{"compound": "Ca1 S3 Th2", "space_group": "I4/mmm, No. 139", "method": "r²SCAN+rVV10", "transparency bandwidth above the lowest plasmon energy [eV]": 0.00, "spectral width of the hyperbolic region [eV]": 0.44, "chroma √(a*² + b*²)": 46, "perceptual lightness L*": 77, "a* (CIE 1976 L*a*b*)": 1, "b* value": 46}
{"compound": "iron mononitride", "space_group": "F-43m, No. 216", "method": "HSE06", "ΔH_f [eV atom⁻¹]": -0.18}
{"compound": "Y2AgI2", "space_group": "P-3m1", "method": "PBE", "ρ [g/cm^3]": 5.05, "decomposition energy (negative if stable) [meV atom⁻¹]": 65, "cohesive energy [eV atom⁻¹]": 3.55, "density of states at the Fermi energy [per eV per atom]": 0.80}
{"compound": "dolomite-type BaSn(BO3)2", "method": "r2SCAN", "theoretical energy gap [eV]": 4.57}
{"compound": "Li3 Pd1 Si2", "space_group": "I41/amd, No. 141", "method": "r2SCAN", "volume [Å³ per atom]": 12.9}
{"compound": "InNbS2", "space_group": "P-6m2", "method": "rev-vdW-DF2", "volume [Å³ per atom]": 20.8}
{"compound": "lutetium monotelluride", "space_group": "P63/mmc, No. 194", "method": "r2SCAN", "ρ(300 K) [uOhm cm]": 52.2}
{"compound": "Br6 Cd1 Cs2 Sr1", "space_group": "P-3m1, No. 164", "method": "r2SCAN", "ρ [g/cm^3]": 4.01, "decomposition energy (negative if stable) [meV atom⁻¹]": 22, "cohesive energy [eV atom⁻¹]": 3.10}
{"compound": "InSe", "space_group": "R3m", "method": "HSE06 with spin-orbit coupling", "fraction of the CBM spin texture along a single axis (HSE06) [%]": 50, "conduction-band-edge spin splitting calculated with HSE06 [meV]": 0.000, "HSE06 band gap including spin-orbit coupling [eV]": 1.11, "single-axis spin fraction at the valence band edge in HSE06 [%]": 50, "spin splitting at the top of the valence band with the HSE06 hybrid functional [meV]": 3, "Rashba parameter at the conduction band minimum (HSE06) [eV Å]": 0.07, "observed": "band gap 1.25 eV (γ, single crystal, 298 K, PL peak energy, exfoliated multilayer flake about 20 nm thick, photoluminescence)"}
{"compound": "lead sulfide", "space_group": "P63/mmc, No. 194", "method": "HSE06", "theoretical E_g^dir [eV]": 0.30, "ρ [g/cm^3]": 7.38, "observed": "PbS (rock salt, Fm-3m): density 7.6 g/cm³ (300 K); PbS (rocksalt, Fm-3m): smallest direct gap 0.41 eV (300 K, direct)"}
{"compound": "WTe", "space_group": "P63/m", "method": "r²SCAN+rVV10", "spectral width of the hyperbolic region [eV]": 0.00, "chroma √(a*² + b*²)": 1, "perceptual lightness L*": 68, "a* (CIE 1976 L*a*b*)": 1, "b* value": -1, "lowest plasma energy ħω_p over all polarisations [eV]": 1.08}
{"compound": "As1 Na1 Sr1", "space_group": "P-62m, No. 189", "method": "r2SCAN", "optical dielectric constant": 7.30, "lowest optical phonon frequency ω_opt(Γ) [cm⁻¹]": 89, "frequency of the highest optical mode at the Γ point (LO–TO splitting included) [cm⁻¹]": 217, "mean infrared-active phonon frequency [cm⁻¹]": 119}
{"compound": "CsRbC2", "space_group": "Pnma", "method": "HSE06", "theoretical energy gap [eV]": 4.50}
{"compound": "Na1 Pd1 Sn1", "space_group": "Pnma, No. 62", "method": "r2SCAN", "ΔH_f [eV atom⁻¹]": -0.42}
{"compound": "In2 K1", "space_group": "Imma, No. 74", "method": "isotropic Eliashberg theory in PBEsol", "isotropic Migdal–Eliashberg critical temperature [K]": 2.9}
{"compound": "Ge1 Rh1 Zr1", "space_group": "P-62m, No. 189", "method": "a learned potential, which relaxed it where DFT didn't", "volume of the structure optimised with an ML potential alone [Å³ per atom]": 16.36, "formation energy after relaxation with a machine-learned potential only [eV atom⁻¹]": -0.993, "MLIP E_hull (MLIP-relaxed structure) [meV atom⁻¹]": 19}
{"compound": "Al1 Cd2 Sb1 Se2", "space_group": "Imm2, No. 44", "method": "a calculation of effective masses (r²SCAN on HSE06's structure, without spin-orbit coupling)", "m_h* along the lightest direction [m_e]": 0.14, "largest principal effective mass of holes [m_e]": 14.39, "VB1–VB2 splitting at the VBM [eV]": 0.30, "smallest splitting between the lowest and next conduction bands near the conduction band minimum [eV]": 1.80, "smallest separation ΔE_min to the next band for near-edge hole states [eV]": 0.22, "larger of the average electron and hole effective masses in r2SCAN [m_e]": 0.36}
{"compound": "double perovskite Cs2AgAsCl6", "method": "DD-r²SCANH with spin-orbit coupling", "lowest direct band-to-band transition energy minus band gap in DD-r2SCANH [eV]": 1.15}
{"compound": "H3 Li2 Pd1", "space_group": "Immm, No. 71", "method": "PBEsol with the coupling to phonons", "Sommerfeld coefficient [mJ/(mol K²)]": 3.00}
{"compound": "O6 Rb1 Te1 V1", "space_group": "Ima2, No. 46", "method": "HSE06", "theoretical E_g^dir [eV]": 3.54, "theoretical E_g (with SOC) [eV]": 3.46}
{"compound": "Ga1 P1 S2 Zn2", "space_group": "Imm2, No. 44", "method": "r²SCAN+rVV10", "ρ [g/cm^3]": 4.16, "decomposition energy (negative if stable) [meV atom⁻¹]": 42, "cohesive energy [eV atom⁻¹]": 3.46}
{"compound": "Si2 Th2 Zn1", "space_group": "Immm, No. 71", "method": "r2SCAN", "ρ [g/cm^3]": 8.75, "cohesive energy [eV atom⁻¹]": 5.13, "density of states at the Fermi energy [per eV per atom]": 0.298}
{"compound": "Al1 K1 O4 Ti1", "space_group": "Pna21, No. 33", "method": "r2SCAN", "ρ [g/cm^3]": 2.65, "decomposition energy (negative if stable) [meV atom⁻¹]": 21, "cohesive energy [eV atom⁻¹]": 5.97}
{"compound": "Ca1 Sn1", "space_group": "Cmmm, No. 65", "method": "PBEsol", "ρ [g/cm^3]": 4.89, "density of states at the Fermi energy [per eV per atom]": 0.33}